crystal, space group, case, functional, remark, specific surface energy [J/m²]
Bi3AlO6, Cmc21, (110) surface, r²SCAN, -, 0.4
Nb2VCo3, P63/mmc, (20-23) facet, r²SCAN, -, 2.9
CrN2, P63/mmc, "(20-23) facet, no spin", r²SCAN, may be polar, 2.8
BaGa, R-3m, (0001) facet, r2SCAN+rVV10, -, 0.4
Mg2SnO4, P-3m1, (11-20) surface, r²SCAN, -, 0.9
Fe8Al3, R-3m, (11-20) facet, r²SCAN, -, 2.1
In2SiTe, I-42d, (211) surface, r2SCAN+rVV10, -, 0.7
Mg3NF3, Pm-3m, (110) facet, r²SCAN, -, 1.4
Ca3Al2O6, R3, (21-31) surface, r²SCAN, -, 1.3
orthorhombic PdSe2, Pbca, (001) facet, r2SCAN+rVV10, -, 0.2
AlTa3O9, Pmc21, (001) surface, r²SCAN, -, 0.8
Mg2HgCdS4, I-42m, (110) facet, r2SCAN+rVV10, perhaps lowered by a distortion, 0.7
CaCdSe2, P4/nmm, (001) facet, r²SCAN, -, 0.3
K2MoO4, C2/m, (001) facet, r²SCAN, -, 0.2
YNiZn, P-62m, "(11-21) facet, no spin", r²SCAN, -, 1.3
Sc3AlSi2, Cmcm, (010) facet, r²SCAN, -, 1.1
Y3InO6, R-3, (21-31) facet, r²SCAN, -, 1.3
ErSi, Cmcm, (010) surface, r2SCAN+rVV10, -, 1.4
Cu2InBSe4, I-4, (102) surface, r²SCAN, -, 0.4
Hf3PtN, Cmcm, (131) facet, r²SCAN, -, 2.2
ZnGeAsP, I212121, (012) facet, r²SCAN, -, 0.8
Ra3ZnO4, R-3c, (01-15) facet, r²SCAN, perhaps lowered by a distortion, 0.7
Co2N, Pnnm, (101) facet, r²SCAN, -, 1.1
Co2RuGa, Fm-3m, (211) facet, r²SCAN, -, 2.3
Li2Cd5O5, Amm2, (104) facet, r²SCAN, -, 0.9
KHf3Te6, C2/m, (001) facet, r²SCAN, -, 0.1
Ta3Ni7, P-1, "(11-1) surface, no spin", r2SCAN+rVV10, -, 3.2
Nb2Te, P4/nmm, (001) facet, r2SCAN+rVV10, -, 0.3
Li2Pd3B, P4332, (221) facet, r²SCAN, -, 1.3
Y2TeO6, P212121, (102) facet, r²SCAN, -, 1.2
AgMgGaTe3, Cc, (110) facet, r²SCAN, -, 0.4
Zr2CuSi2, C2/m, (10-1) facet, r²SCAN, -, 2.0